DFT-r2SCAN predicts that Ca_i diffusion in zinc-blende boron arsenide (q = +2) (remark: this method missed its lab check) has a ΔE_m for three-dimensional migration of 2.30 eV.
DFT-r2SCAN gives a single B ↔ Rh site swap in Rh2NdB2C [I4/mmm, No. 139] (charge: 0) an E_f (close antisite pair) of 4.11 eV.
r²SCAN with HSE06 band edges predicts that Si on Ga's site in SrGa2As2O7 [R32] (in the growth that favours it most) (remark: further charges may be stable; The perfect crystal gains by a distortion that a defect or a carrier set off in another calculation, so it is probably unstable at 0 K, and these numbers are for the undistorted form) has a formation energy (E_F = E_g/2) of 0.48 eV.
r²SCAN with HSE06 band edges predicts that H_i in VCu2RbS4 [Ama2, No. 40] has a (0/+) level relative to the valence band maximum of 0.96 eV and a (0/+) level's depth below the conduction band minimum of 1.18 eV.
DD-RSH-CAM predicts that H_i in InGeS3 [P-31m, No. 162] has a (−/+) level relative to the valence band maximum of 1.79 eV and a (−/+) level's depth below the conduction band minimum of 0.42 eV.
DFT-r2SCAN predicts that B32 InNa (100) (top layer InNa, then InNa) has a work function of 3.20 eV.
DFT-HSE06 gives ilmenite-type MnNiO3 (10-14) (top layer O, then 2 O, from the bulk band edges) an electron affinity of 4.71 eV.
DFT-r2SCAN predicts that a small hole polaron in SrK2P4O12 [I-4, No. 82] has an E_trap of 1.27 eV, a trap level above the valence band edge of 2.93 eV and an energy cost of the lattice distortion of 1.66 eV.
DFT-r2SCAN predicts that alumotantite (aluminum tantalate) has a minimum aluminum–oxygen bond distance d_min of 1.88 Å and a minimum tantalum–oxygen bond distance d_min of 1.91 Å.
DFT-r2SCAN predicts that Cu2TlS2 (101) [I4/mmm, No. 139] (top layer S, then Cu) has a mean of the two principal surface stresses (tension positive) of 0.0 N/m.
DFT-r2SCAN gives RhAg2F5 (010) [Cmcm, No. 63] (top layer 2 F, then 2 Ag, from the bulk band edges) an electron affinity of 6.12 eV.
DFT-r2SCAN gives Cs3B12H12Br (11-20) [R-3m, No. 166] (top layer half a plane of Cs, then 2 H) an offset of occupied surface levels above the VB edge of 0.14 eV and a mean of the two principal surface stresses (tension positive) of 0.0 N/m.
r²SCAN+rVV10 with HSE06 band edges predicts that Al_Be in BeK4P2 [R-3m, No. 166] (in the growth that favours it most) has an E_form at the VBM (q = +1) of -0.09 eV.
DD-RSH-CAM predicts that H_i in orthorhombic lanthanum indate has a (−/+) level relative to the valence band maximum of 4.71 eV and a (−/+) level's depth below the conduction band minimum of 0.57 eV.
DFT-HSE06 gives interstitial O in Sm(SeO3)Cl [Pnma] (remark: 4f levels left out) a (0/2+) level relative to the valence band maximum of 0.75 eV, a (0/2+) level's depth below the conduction band minimum of 5.29 eV, a (2−/0) level relative to the valence band maximum of 3.12 eV and a (2−/0) level's depth below the conduction band minimum of 2.92 eV.
DFT-r2SCAN gives a dilute In solute in MnP-type NiSi [Pnma] (remark: it replaces Si; with a chemical potential of -0.31 eV for the replaced atom) a solution energy relative to the elemental solute of 0.93 eV.
DFT-HSE06 gives F_Se in AgRbSe4 [P212121, No. 19] (site 4a at 0.19 0.86 0.1) a (0/+) level relative to the valence band maximum of 0.57 eV, a (0/+) level's depth below the conduction band minimum of 1.37 eV, a (−/0) level relative to the valence band maximum of 0.91 eV and a (−/0) level's depth below the conduction band minimum of 1.03 eV.
DFT-r2SCAN gives NiYGe2 (131) [Cmcm, No. 63] (top layer Ni, then Ge) a mean of the two principal surface stresses (tension positive) of 1.6 N/m.
DFT-HSE06 gives C_P in wurtzite boron phosphide a (−/0) level relative to the valence band maximum of 0.08 eV and a (−/0) level's depth below the conduction band minimum of 1.63 eV.
r²SCAN+rVV10 predicts that the (10-12) surface of Sr3Te2S [P-3m1] (ending in Sr3Te2S over Sr3Te2S) has a mean of the two principal surface stresses (tension positive) of 0.7 N/m.
DFT-HSE06 gives a (010)-oriented surface of thallium lead iodide (TlPbI3) [Cmcm, No. 63] (top layer half a plane of Tl, then 2 I, from the bulk band edges) an electron affinity of 3.04 eV.
HSE06 on a learned potential's paths gives Ba migration by the vacancy mechanism in rock-salt BaSe [Fm-3m] (charge: 2, path: the easiest) a migration energy ΔE_m of 1.68 eV.
r²SCAN+rVV10 gives a (101)-oriented surface of manganese gallium selenide (MnGa2Se4) [P-42m, No. 111] (top layer half a plane of GaSe2, then Se, from the bulk band edges) an electron affinity of 4.47 eV.
DFT-r2SCAN predicts that the (100) surface of SrCaSn [Pnma] (ending in Sr over Ca) has a surface energy σ of 0.64 J/m².
DFT-r2SCAN gives Va_Ni^{0} in cubic Laves phase Ni2Zr (Ni-rich) a defect formation enthalpy ΔH_f of 2.57 eV.
r²SCAN+rVV10 gives a (11-1)-oriented surface of bismuth oxyselenide (Bi2O2Se) [C2/c, No. 15] (top layer Se, then BiO) a surface energy σ of 0.45 J/m².
r²SCAN+rVV10 gives C14H12FeN2O6 [C2/c] a monolayer thickness t (top to bottom atomic plane) of 10.35 Å, an interlayer distance in the bulk crystal of 10.76 Å and a nearest atom-pair distance across the interlayer gap of 2.22 Å.
DFT-r2SCAN gives Co3YBa4O12 [C2/m, No. 12] a mean atomic volume of 13.5 Å³ per atom.
DFT-r2SCAN predicts that Al5Rh4Ru (001) [P4/mmm, No. 123] (top layer half a plane of Al, then Rh, Al and Rh) has a surface relaxation Δz of the outer Al atoms (relative to the slab center, outward positive) of -0.21 Å.
r²SCAN with HSE06 band edges gives Va_Sr in Au2SrO4 [I41/a, No. 88] (remark: further charges may be stable) a no. of unpaired electrons for defect charge -1 of 1 and a no. of unpaired electrons for defect charge -2 of 0.00.
DFT-r2SCAN predicts that the (11-1) surface of Cu2ZnSiSe3S [Cm] (ending in half a plane of Zn over Se, from the bulk band edges) has an electron affinity of 3.88 eV.
r²SCAN+rVV10 with HSE06 band edges predicts that H vacancy in HTeO3 [Pna21] (site 4a at 0.25 0.39 0.2) (remark: From another starting structure this defect rearranged the whole cell, so a lower form exists, its energies are upper limits, and its levels may be wrong) has a no. of unpaired electrons for defect charge +1 of 0.00, a no. of unpaired electrons for defect charge 0 of 1 and a no. of unpaired electrons for defect charge -1 of 0.00.